Crystal & Case & Theory & Remark & C 1s XPS peak position on a binding-energy scale zeroed at the adsorbate-free surface's vacuum level and calibrated with one measured line [eV] \\
\hline
α-cristobalite SiO2(101) with 4.9 single silanols per nm² & C atom (in C8H13HfO; bonded to 3 H and Hf) of the adsorbed product of the step O-H* + Hf(MeCp)2Me(OMe) → O-Hf(MeCp)Me(OMe)* + MeCpH, coverage 0.61 per nm² & r2SCAN ΔSCF on r2SCAN+rVV10 geometries & its lab check passed, but had no case like this; the product may have lower forms & 288.61 \\